First-principles data

crystal  symmetry  case  functional  remark  result
orthorhombic Ag6Cu5Al  Amm2, orthorhombic  neutral boron interstitial (B_i), simulation box of 36 atoms  HSE06 hybrid DFT  -  N(E) within ~0.4 eV of E_F 0.242 states/eV per atom
trigonal PdNi2Ag3In9  P3m1, trigonal  magnesium incorporated on the silver sublattice (MgAg) (site 3 of 3), 1 in every 9 substituted  HSE06 hybrid DFT  -  N(E) within ~0.4 eV of E_F 0.251 states/eV per atom
hexagonal LaPt4Zn6  P-6m2, hexagonal  -  optB88-vdW  -  N(E) within ~0.4 eV of E_F 0.358 states/eV per atom
tetragonal CaRuBN  P4/nmm, tetragonal  phosphorus incorporated on the nitrogen sublattice (PN), 1 in every 8 substituted  SCAN+rVV10  -  N(E) within ~0.4 eV of E_F 0.342 states/eV per atom
monoclinic La2Zn2CdGa2  C2/m, monoclinic  -  HSE12  -  N(E) within ~0.4 eV of E_F 0.414 states/eV per atom; mixing enthalpy with respect to C2/m La2Zn3Ga2 and C2/m La2Cd3Ga2 -25.16 meV/atom
orthorhombic V3Ru5  Pbam, orthorhombic  iron incorporated on the vanadium sublattice (Fe_V) (8-fold site), 1 in every 12 substituted  r2SCAN meta-GGA  -  N(E) within ~0.4 eV of E_F 0.558 states/eV per atom; electron spin polarization in an energy window around E_F 4.62 %; net spin magnetisation per cell 3.724 μ_B; maximum local spin moment 3.042 μ_B
tetragonal BaMnFeAs2  I-4m2, tetragonal  -  DFT (PBEsol)  doubtful  N(E) within ~0.4 eV of E_F 0.772 states/eV per atom; electron spin polarization in an energy window around E_F 16.91 %; maximum local spin moment 2.747 μ_B
cubic Be7FeCu8  Fd-3m, cubic  two widely spaced dopants  r2SCAN meta-GGA  -  N(E) within ~0.4 eV of E_F 0.332 states/eV per atom; electron spin polarization in an energy window around E_F -24.69 %; net spin magnetisation per cell 5.535 μ_B; maximum local spin moment 2.763 μ_B
rhombohedral Co3NiO8  R-3m, rhombohedral  neutral oxygen vacancy (VO) (next to 2 Co and 1 Ni), simulation box of 24 atoms  HSE06 hybrid DFT  -  N(E) within ~0.4 eV of E_F 0.013 states/eV per atom; net spin magnetisation per cell 6 μ_B; maximum local spin moment 1.084 μ_B
hexagonal MoAl5  P6_322, hexagonal  zirconium incorporated on the molybdenum sublattice (ZrMo), 1 in every 8 substituted  mBEEF  -  N(E) within ~0.4 eV of E_F 0.222 states/eV per atom
Nb2NiSi2  Immm  V substituting for Nb, 7.14% V  HSE06 hybrid DFT  -  N(E) within ~0.4 eV of E_F 0.239 states/eV per atom
rhombohedral La2Ir3Ga  R-3m, rhombohedral  neutral antisite gallium on the iridium sublattice (GaIr), simulation box of 24 atoms  r2SCAN meta-GGA  -  N(E) within ~0.4 eV of E_F 0.510 states/eV per atom